Q: What does PET-OMAD-S+D3(BJ) (machine-learned potential) give for RbBaI3 in Pnma (remark: without LO-TO splitting)?
A: The top zone-centre optical mode is 128 1/cm.

Q: What does DFT (LDA) give for Ge3Si in P-3m1 (-1% biaxial strain in the (11-20) plane) (remark: without LO-TO splitting)?
A: The top zone-centre optical mode is 407 1/cm.

Q: What does DFT-r2SCAN give for In4PAs2Sb in Aem2 (remark: doubtful: it includes the strain energy of another functional's geometry)?
A: The energy relative to the ordered Pmm2 structure is 4.196 meV atom⁻¹.

Q: What does PBE+D3 give for SrGeO3 in R32 (remark: doubtful: it includes the strain energy of another functional's geometry)?
A: The ΔE_f is -2.05 eV/atom.